DFT results

Cs6Ge6Tl6Zn (R-3, rhombohedral), temperature: 300
functional: Boltzmann equation in the hybrid HSE06
mean lattice thermal conductivity in HSE06 at 300 K: 0.24 W/(m K)
lattice thermal conductivity in its worst direction at 300 K by the Boltzmann equation in HSE06: 0.22 W/(m K)
ratio of the best direction's lattice thermal conductivity to the worst's at 300 K by the Boltzmann equation in HSE06: 1.17
mean width of the phonons, as a share of their frequency, at 300 K by the Boltzmann equation in HSE06: 6.31 %
share of the lattice thermal conductivity that is tunnelling between modes at 300 K by the Boltzmann equation in HSE06: 25.43 %